Computed values

We ran r2SCAN on tetragonal Mo₂Si [#140] and found that its crystal density is 8.44 g/cm3, its decomposition energy (negative if stable) is 61 meV/atom, its cohesive energy (E_coh) is 5.62 eV/atom and its DOS at the Fermi level is 0.72 per eV per atom.